formula  space group  case  functional  remark  surface energy [J/m²]
SrScAgSeTe$_{2}$ (1 1 0) surface  Cmcm  8.1 Å thin film  DFT (PBEsol)  -  0.55
Hf2NiAg3  P4mm  (110) surface, 7.2 Å film  AM05  doubtful: it includes the strain energy of another functional's geometry  1.72
HfCu$_{2}$Al (10$\bar{1}$0) surface  P6$_{3}$/mmc  7.2 Å thin film  PET-OMat-S (machine-learned potential)  -  2.11
CrGe (10$\bar{1}$0) surface  P6/mmm  14.3 Å thin film  HISS  doubtful: it includes the strain energy of another functional's geometry  1.81
Rh$_{5}$Si$_{3}$ (0 1 0) surface  Pbam  10.1 Å thin film  WC  doubtful: it includes the strain energy of another functional's geometry  2.22
TiPt$_{5}$ (1 0 0) surface  Cmmm  9.7 Å thin film  TM  doubtful: it includes the strain energy of another functional's geometry  2.67
Nb$_{7}$Rh$_{6}$ (10$\bar{1}$1) surface  R$\bar{3}$m  13.3 Å thin film  hybrid DFT (HSE06)  doubtful: it includes the strain energy of another functional's geometry  2.68
NaCoF3  Pnma  (001) surface, 10.7 Å film  r²SCAN+rVV10  not the ground state; doubtful: it includes the strain energy of another functional's geometry  0.75
Co$_{3}$B (1 0 0) surface  Pnma  10.2 Å thin film  DFT (PBEsol)  -  3.23
NbPt$_{2}$ (1 1 0) surface  Immm  4.6 Å thin film  MACE-MPA-0 (machine-learned potential)  doubtful  1.67
CaYAuSn (1 1 0) surface  F$\bar{4}$3m  5.2 Å thin film  hybrid DFT (HSE06)  doubtful: it includes the strain energy of another functional's geometry  0.65
RuRh$_{3}$ (1 1 0) surface  P4/mmm  3.8 Å thin film  SevenNet-0 (machine-learned potential)  -  1.89
Zr$_{5}$Al$_{3}$ (1 0 1) surface  I4/mcm  7.2 Å thin film  DFT (PBEsol)  -  1.84
In$_{4}$GaNAs$_{4}$ (1 0 0) surface  I$\bar{4}$  4.5 Å thin film  DFT (LDA)  doubtful: it includes the strain energy of another functional's geometry  1.08
Pb4SnS5  R-3m  (11-20) surface, 6.2 Å film  hybrid DFT (HSE06)  doubtful: it includes the strain energy of another functional's geometry  0.41
GaAl$_{2}$P$_{3}$ (10$\bar{1}$0) surface  P31m  5.8 Å thin film  HSEsol  doubtful: it includes the strain energy of another functional's geometry  0.97
Mn$_{6}$Ge$_{2}$P (10$\bar{1}$0) surface  P$\bar{6}$2m  5.5 Å thin film  MACE-MPA-0 (machine-learned potential)  -  1.62
Mg$_{3}$Ir$_{2}$Cu (1 0 0) surface  Cmmm  6.4 Å thin film  DFT (LDA)  doubtful: it includes the strain energy of another functional's geometry  1.97
TaW (3 1 1) surface  Fd$\bar{3}$m  5.8 Å thin film  r²SCAN+rVV10  -  3.99
Sr2PtNiO6  R-3  (11-20) surface, 11.1 Å film  PET-OMAD-S (machine-learned potential)  -  0.99
Rh$_{2}$B (0 0 1) surface  Pnnm  9.4 Å thin film  HISS+SOC  doubtful: it includes the strain energy of another functional's geometry  2.75
CrIr$_{4}$ (0 0 1) surface  I4/m  5.7 Å thin film  DFT (PBEsol)  -  3.40
HgZn$_{2}$SSe$_{2}$ (0 1 0) surface  Imm2  8.1 Å thin film  DFT (r2SCAN)  -  0.34
Co$_{3}$PtNi$_{3}$ (0001) surface  P6$_{3}$/m  10.2 Å thin film  DFT (PBEsol)  -  2.26